DFT results

ωB97X-D3(BJ) predicts that the gas-phase reaction Sn(CH3)(OH)3 + H2O → Sn(OH)4 + CH4 has an internuclear separation of the reacting Sn–C bond in the first reactant of 2.10 Å, a Sn-C Mayer BO (reacting bond, reactant 1) of 1.10, a Sn Hirshfeld charge (first reactant) of 0.74 e, a length of the reacting H–O bond in the second reactant of 0.96 Å and a Mayer bond order of the reacting H-O bond in the second reactant of 1.00.